Within r²SCAN+D3(BJ)+SOC, Hf2TaNbC4 [C2/m, no. 12] is found to have a DOS within ~0.4 eV of EF of 0.278 states/eV per atom.
The V_{Zr}^0 defect in Hf3ZrC2N2 [Pm, no. 6] (32-atom supercell) was studied in LDA, where its DOS within ~0.4 eV of EF equals 0.177 states/eV per atom.
NiAs-type zirconium monotelluride(11-20) surface (5.5 Å slab) was studied in GGA-PBEsol, where its DOS within ~0.4 eV of EF equals 0.709 states/eV per atom.
Within r²SCAN+D3(BJ), Ga4Se2STe3 [Cm] is found to have a DOS within ~0.4 eV of EF of 0.214 states/eV per atom.